{"compound": "Σ5 (430)/(100)[001] asymmetric tilt grain boundary in fluorite NiSi2", "method": "LAK + Landauer transport", "remark": "the same calculation in r2SCAN missed its lab check on pure metals' clean boundaries", "ASR (area-specific resistance) [fΩ m²]": 3.73, "mean reflection coefficient for electrons arriving from the (430) grain [%]": 66.3, "mean reflection coefficient for electrons arriving from the (100) grain [%]": 64.5, "Landauer conductance per unit area [×10¹⁵ S/m²]": 0.1753}
{"compound": "the Σ17 (410)[001] symmetric tilt grain boundary in bcc Nb", "method": "PBEsol + Landauer transport", "remark": "the same calculation in r2SCAN missed its lab check; may depend on the cell's size", "ASR (area-specific resistance) [fΩ m²]": 0.517, "average probability of electron reflection [%]": 50.1, "Landauer conductance per unit area [×10¹⁵ S/m²]": 0.9709}
{"compound": "Σ51 (117)[1-10] symmetric tilt grain boundary in bcc Mo", "method": "LAK + Landauer transport", "remark": "the same calculation in r2SCAN missed its lab check", "ASR (area-specific resistance) [fΩ m²]": 0.722, "average probability of electron reflection [%]": 46.3, "Landauer conductance per unit area [×10¹⁵ S/m²]": 0.6412}
{"compound": "Σ55 (756)[11-2] symmetric tilt grain boundary in fcc Al", "method": "r2SCAN + Landauer transport", "remark": "this method missed its lab check", "ASR (area-specific resistance) [fΩ m²]": 0.320, "average probability of electron reflection [%]": 30.8, "Landauer conductance per unit area [×10¹⁵ S/m²]": 0.9652}
{"compound": "asymmetric 48.2° grain boundary (5 -7 1)/(-1 -1 1) (Σ15) in fcc Ir", "method": "PBEsol + Landauer transport", "remark": "the same calculation in r2SCAN missed its lab check", "ASR (area-specific resistance) [fΩ m²]": 0.581, "mean reflection coefficient for electrons arriving from the (5 7̄ 1) grain [%]": 54.9, "mean reflection coefficient for electrons arriving from the (1̄ 1̄ 1) grain [%]": 51.9, "Landauer conductance per unit area [×10¹⁵ S/m²]": 0.9204}
{"compound": "the Σ25 (430)[001] symmetric tilt grain boundary in fcc Ag", "method": "LAK + Landauer transport", "remark": "the same calculation in r2SCAN missed its lab check", "ASR (area-specific resistance) [fΩ m²]": 0.0862, "average probability of electron reflection [%]": 7.22, "Landauer conductance per unit area [×10¹⁵ S/m²]": 0.8376}
{"compound": "(211) twin boundary in θ-CuAl2", "method": "r2SCAN + Landauer transport", "remark": "this method missed its lab check on pure metals' clean boundaries; may include another fault beside the boundary", "ASR (area-specific resistance) [fΩ m²]": 0.915, "average probability of electron reflection [%]": 46.5, "Landauer conductance per unit area [×10¹⁵ S/m²]": 0.5085}
{"compound": "MnP-type NiSi(010) / CsCl-type NiAl(110) junction", "system": "listed from the bottom up, matched at 3:8 surface cells, strained by up to 2.8%, each crystal's close-packed rows turned from the last one's by 6°", "method": "PBEsol + Landauer transport", "remark": "the same calculation in r2SCAN missed its lab check on sharp joins of pure metals; an idealized interface; a lower structure may exist", "ASR (area-specific resistance) [fΩ m²]": 1.30, "average electron reflection probability R from the lower NiSi side [%]": 37.4, "R̄ (incident from the upper NiAl) [%]": 63.1, "Landauer conductance per unit area [×10¹⁵ S/m²]": 0.3876}
{"compound": "asymmetrical 24° grain boundary (2̄ 8̄ 10 5)/(1̄1 5 6 3) of hcp Ru", "method": "PBEsol + Landauer transport", "remark": "the same calculation in r2SCAN missed its lab check", "ASR (area-specific resistance) [fΩ m²]": 0.763, "average probability of electron reflection [%]": 53.6, "Landauer conductance per unit area [×10¹⁵ S/m²]": 0.7030}
{"compound": "Rh/TiN/Rh via interface, fcc Rh(111) on both sides, with 7 atomic planes of N-terminated rock-salt TiN(111)", "system": "listed from the bottom up, matched at 9:7:9 surface cells, strained by up to 1.2%, each crystal's close-packed rows turned from the last one's by 19° then 19°, the two leads twinned", "method": "PBEsol + Landauer transport", "remark": "the same calculation in r2SCAN missed its lab check on sharp joins of pure metals; an idealized interface", "ASR (area-specific resistance) [fΩ m²]": 2.02, "average probability of electron reflection [%]": 81.5, "Landauer conductance per unit area [×10¹⁵ S/m²]": 0.4031}
{"compound": "Σ19 (331)[1-10] symmetric tilt grain boundary in rock-salt TaC", "method": "PBEsol + Landauer transport", "remark": "the same calculation in r2SCAN missed its lab check on pure metals' clean boundaries", "ASR (area-specific resistance) [fΩ m²]": 2.43, "average probability of electron reflection [%]": 72.9, "Landauer conductance per unit area [×10¹⁵ S/m²]": 0.2994}
{"compound": "Mo/W₂C/Mo sandwich with bcc (110) leads and ~10 Å of melt-quenched W₂C", "system": "mean of 3 small samples, listed from the bottom up, close-packed rows parallel", "method": "r2SCAN + Landauer transport", "remark": "this method missed its lab check on sharp joins of pure metals; a learned potential made the glass; the film has reacted with the leads", "ASR (area-specific resistance) [fΩ m²]": 2.70}
{"compound": "N-terminated rock-salt TaN(111) / Al-terminated θ-CuAl2(110) junction", "system": "listed from the bottom up, matched at 7:3 surface cells, strained by up to 1.6%, each crystal's close-packed rows turned from the last one's by 17°", "method": "r2SCAN + Landauer transport", "remark": "this method missed its lab check on sharp joins of pure metals; an idealized interface; may not be converged", "ASR (area-specific resistance) [fΩ m²]": 5.43, "average electron reflection probability R from the lower TaN side [%]": 90.5, "R̄ (incident from the upper CuAl₂) [%]": 82.2, "Landauer conductance per unit area [×10¹⁵ S/m²]": 0.1589}
{"compound": "the hcp Ru(0001) / 2 atomic planes of bcc Mo(110) / hcp Ru(0001) junction", "system": "listed from the bottom up, matched at 15:14:15 surface cells, strained by up to 1.8%, each crystal's close-packed rows turned from the last one's by 11° then 11°", "method": "r2SCAN + Landauer transport", "remark": "this method missed its lab check on sharp joins of pure metals; an idealized interface", "ASR (area-specific resistance) [fΩ m²]": 0.997, "average probability of electron reflection [%]": 62.5, "Landauer conductance per unit area [×10¹⁵ S/m²]": 0.6268}
{"compound": "Σ33 (118)[1-10] symmetric tilt grain boundary in bcc W", "method": "LAK + Landauer transport", "remark": "the same calculation in r2SCAN missed its lab check", "ASR (area-specific resistance) [fΩ m²]": 1.11, "average probability of electron reflection [%]": 46.2, "Landauer conductance per unit area [×10¹⁵ S/m²]": 0.4176}
{"compound": "face-centred cubic Cu(001) / F / face-centred cubic Cu(001) stack with F at 7 × 10¹⁴ cm⁻²", "system": "listed from the bottom up, close-packed rows parallel", "method": "r2SCAN + Landauer transport", "remark": "this method missed its lab check on sharp joins of pure metals; an idealized interface", "ASR (area-specific resistance) [fΩ m²]": 0.671, "average probability of electron reflection [%]": 42.7, "Landauer conductance per unit area [×10¹⁵ S/m²]": 0.6368}
{"compound": "the asymmetric 80° grain boundary (1 0 1)/(1 -1 0) in MnP-type NiSi", "method": "r2SCAN + Landauer transport", "remark": "this method missed its lab check on pure metals' clean boundaries; may not be converged", "ASR (area-specific resistance) [fΩ m²]": 2.11, "mean reflection coefficient for electrons arriving from the (1 0 1) grain [%]": 57.3, "mean reflection coefficient for electrons arriving from the (1 1̄ 0) grain [%]": 55.5, "Landauer conductance per unit area [×10¹⁵ S/m²]": 0.2666}
{"compound": "(301)/[010] STGB in C11b MoSi₂", "method": "LAK + Landauer transport", "remark": "the same calculation in r2SCAN missed its lab check on pure metals' clean boundaries; sensitive to the cell, as the crystal has few channels", "ASR (area-specific resistance) [fΩ m²]": 14.2, "average probability of electron reflection [%]": 59.6, "Landauer conductance per unit area [×10¹⁵ S/m²]": 0.04191}
{"compound": "symmetric tilt boundary on the (202̄1) plane of hcp titanium, rotation axis [12̄10]", "method": "LDA + Landauer transport", "remark": "the same calculation in r2SCAN missed its lab check; the boundary changed form in its last relaxation; its magnetic state is unsure", "ASR (area-specific resistance) [fΩ m²]": 1.82, "average probability of electron reflection [%]": 53.7, "Landauer conductance per unit area [×10¹⁵ S/m²]": 0.2942}
{"compound": "the Σ67 (337)[1-10] symmetric tilt grain boundary in rock-salt TiC", "method": "PBEsol + Landauer transport", "remark": "the same calculation in r2SCAN missed its lab check on pure metals' clean boundaries", "ASR (area-specific resistance) [fΩ m²]": 22.9, "average probability of electron reflection [%]": 88.1, "Landauer conductance per unit area [×10¹⁵ S/m²]": 0.03842}
{"compound": "the fcc Cu(111) / fcc Rh(111) junction", "system": "listed from the bottom up, matched at 16:13 surface cells, strained by up to 2.2%, each crystal's close-packed rows turned from the last one's by 14°", "method": "PBEsol + Landauer transport", "remark": "the same calculation in r2SCAN missed its lab check; an idealized interface", "ASR (area-specific resistance) [fΩ m²]": 0.469, "mean reflection coefficient for electrons arriving from the bottom Cu layer [%]": 22.2, "mean electron reflection probability for incidence from the upper Rh [%]": 59.4, "Landauer conductance per unit area [×10¹⁵ S/m²]": 0.8705}
{"compound": "MnP-type NiSi(010) / Si-terminated fluorite NiSi2(111) junction", "system": "listed from the bottom up, matched at 4:9 surface cells, strained by up to 1.7%, each crystal's close-packed rows turned from the last one's by 13°", "method": "PBEsol + Landauer transport", "remark": "the same calculation in r2SCAN missed its lab check on sharp joins of pure metals; an idealized interface", "ASR (area-specific resistance) [fΩ m²]": 2.97, "average electron reflection probability R from the lower NiSi side [%]": 62.5, "R̄ (incident from the upper NiSi₂) [%]": 64.2, "Landauer conductance per unit area [×10¹⁵ S/m²]": 0.2130}
{"compound": "symmetric tilt boundary on the (224̄1) plane of hcp osmium, rotation axis [11̄00]", "method": "PBEsol + spin-orbit coupling + Landauer transport", "remark": "the same calculation in r2SCAN missed its lab check", "ASR (area-specific resistance) [fΩ m²]": 0.768, "average probability of electron reflection [%]": 46.9, "Landauer conductance per unit area [×10¹⁵ S/m²]": 0.6102}
{"compound": "the fcc Cu(111) / Ir2Si-terminated MnP-type IrSi(101) junction", "system": "listed from the bottom up, matched at 10:2 surface cells, strained by up to 2.2%, each crystal's close-packed rows turned from the last one's by 7°", "method": "PBEsol + spin-orbit coupling + Landauer transport", "remark": "the same calculation in r2SCAN missed its lab check on sharp joins of pure metals; an idealized interface", "ASR (area-specific resistance) [fΩ m²]": 3.35, "mean reflection coefficient for electrons arriving from the bottom Cu layer [%]": 83.7, "R̄ (incident from the upper IrSi) [%]": 38.2, "Landauer conductance per unit area [×10¹⁵ S/m²]": 0.1818}